First-principles data

amorphous InGaZnO4, Zn atom (neighbours O at 1.87, 1.99, 2.00 and 2.02 Å; H at 1.84 Å; nearest metal Zn at 2.82 Å; 1.84 Å from the defect) at an O vacancy holding two H (charge +1; as two H on metals; the missing O was bonded to 2 In, 1 Ga and 1 Zn; nearest metals Ga at 2.1 Å, In at 2.2 Å, Zn at 2.3 Å, In at 2.5 Å and Zn at 3.2 Å) by LAK on r2SCAN geometries (remark: a learned potential made the glass; the structure isn't a minimum in HSE06; the isotropic part lacks core polarization; this form is never the stable one in HSE06) -> isotropic ⁶⁷Zn hyperfine coupling -54.6 MHz, principal ⁶⁷Zn hyperfine value (smallest in size) -42.5 MHz, principal ⁶⁷Zn hyperfine value (middle in size) -47.5 MHz, principal ⁶⁷Zn hyperfine value (largest in size) -73.8 MHz